formula & case & functional & remark & ΔG‡ at 25 °C (maximum rise in G from the reactants or any prior minimum) [kJ/mol] & log₁₀(k_TST/s⁻¹) per bond (25 °C, [etchant] = 1 M) \\
\hline
the aqueous cleavage of the Sn-O bond of Sn(OH)3-OSn(OH)2CH3 (a cluster model of a tin-oxo resist) by H3PO4 & 3 further explicit waters, etchant at 1 mol/L, a path on which the metal first binds the new group & PBE0-D3(BJ)/SMD//B3LYP-D4 & this method missed its lab check; rough, as its top isn't a saddle; the metal has fewer neighbors than in many solids, so may react far more easily than its film; the metal may hold too few waters; ωB97M-V's barriers on metals are below measured ones; forms with a further bridge, which can be much lower, were left out & 36.9 & 6.3 \\